r2SCAN+rVV10 predicts that a surface Hf atom (bonded to 4 F and 4 O; 2.2 Å below the adsorbate-free surface's top heavy atom) beside intact adsorbed Mo(CO)6 on fluorinated m-HfO2(-111) at a coverage of 18.3 F atoms nm⁻² (θ = 0.76 nm⁻²) (remark: the surface is metastable, as it has a lower form; a bond of the surface opens) has a shortest bond length Hf-F of 1.89 Å, a longest bond length Hf-F of 2.23 Å, a shortest bond length Hf-O of 2.10 Å and a longest bond length Hf-O of 2.40 Å.